First-principles data

Formula, Symmetry, System, Functional, Remark, Result
Al6NiPt3, P3m1, -, r2SCAN, -, density of states within about 0.2 eV of the Fermi energy 0.179 states/eV per atom
AlNi, -, "slab model of the (110) surface, around 8 angstroms thick, outermost aluminum swapped out for silicon", PBEsol, -, density of states within about 0.2 eV of the Fermi energy 0.443 states/eV per atom
(010) TiGeSi surface, Imm2, d_slab = 7.0 Å, vdW-DF-C09, -, density of states within about 0.2 eV of the Fermi energy 0.582 states/eV per atom
CuSb2GaSe5, P3m1, "2D sheet, N = 2 layers", PBE+D3(BJ), -, density of states within about 0.2 eV of the Fermi energy 0.204 states/eV per atom
CrFeAs2, Pmc21, "(010) surface, 12.1 Å film", PBEsol, -, density of states within about 0.2 eV of the Fermi energy 0.778 states/eV per atom; spin polarization near the Fermi level -24.86 %; highest spin moment of any atom 2.061 Bohr magnetons
(010) W2Ti surface, Cmmm, d_slab = 6.7 Å, PBE, -, density of states within about 0.2 eV of the Fermi energy 1.169 states/eV per atom
(11-20) CaSiGe surface, R3m, d_slab = 7.8 Å, r²SCAN+D3(BJ), -, density of states within about 0.2 eV of the Fermi energy 0.369 states/eV per atom
TiSi, -, "slab model of the (010) surface, around 8 angstroms thick, outermost titanium swapped out for tantalum", PW91, -, density of states within about 0.2 eV of the Fermi energy 0.680 states/eV per atom
(010) RuVO4 surface, P21/c, d_slab = 7.1 Å, PBE, -, density of states within about 0.2 eV of the Fermi energy 0.684 states/eV per atom
(110) MoSi2-type PdTi2 surface, I4/mmm, d_slab = 4.4 Å, PBE, -, density of states within about 0.2 eV of the Fermi energy 1.805 states/eV per atom
(001) cubic NbC surface, -, d_slab = 11.2 Å, PBEsol, -, density of states within about 0.2 eV of the Fermi energy 0.360 states/eV per atom
(110) Al2NiRu surface, P4/mmm, d_slab = 8.4 Å, PBEsol, -, density of states within about 0.2 eV of the Fermi energy 0.550 states/eV per atom
ScVC2, R-3m, -, WC, -, density of states within about 0.2 eV of the Fermi energy 0.222 states/eV per atom
(111) Fe surface, Fm-3m, d_slab = 3.9 Å, r2SCAN, doubtful, density of states within about 0.2 eV of the Fermi energy 1.847 states/eV per atom
(110) C1b MnNiSb surface, -, d_slab = 8.3 Å, PBE, -, density of states within about 0.2 eV of the Fermi energy 0.332 states/eV per atom; highest spin moment of any atom 3.742 Bohr magnetons
(100) MnSTe surface, Pca21, d_slab = 5.9 Å, PBE, doubtful, density of states within about 0.2 eV of the Fermi energy 0.358 states/eV per atom; spin polarization near the Fermi level -17.46 %
Ni2FeMn, Pmmm, -, PBE, -, density of states within about 0.2 eV of the Fermi energy 0.869 states/eV per atom; average v_F 3.063 10⁵ m/s; spin polarization near the Fermi level -47.59 %; highest spin moment of any atom 3.320 Bohr magnetons
(100) MnTaGe4 surface, C2/m, d_slab = 8.2 Å, PBEsol, -, density of states within about 0.2 eV of the Fermi energy 0.672 states/eV per atom; spin polarization near the Fermi level 2.54 %; highest spin moment of any atom 1.749 Bohr magnetons
CuSe, P4/nmm, "2D sheet, N = 2 layers", rev-vdW-DF2, -, density of states within about 0.2 eV of the Fermi energy 0.745 states/eV per atom
CeAuSb2, P4/nmm, "(100) surface, 6.6 Å film", PBEsol, doubtful, density of states within about 0.2 eV of the Fermi energy 1.685 states/eV per atom; spin polarization near the Fermi level 58.96 %
(010) Ti2ZrN3 surface, Immm, d_slab = 4.4 Å, PBEsol, -, density of states within about 0.2 eV of the Fermi energy 0.534 states/eV per atom
(010) NbTi3CN3 surface, Cm, d_slab = 6.0 Å, PBEsol, -, density of states within about 0.2 eV of the Fermi energy 0.444 states/eV per atom
(010) GaCa2Sb surface, Amm2, d_slab = 4.6 Å, PBE+D4, -, density of states within about 0.2 eV of the Fermi energy 0.918 states/eV per atom
AgAl, R-3m, "(11-20) surface, 10.2 Å film", PBEsol, -, density of states within about 0.2 eV of the Fermi energy 0.405 states/eV per atom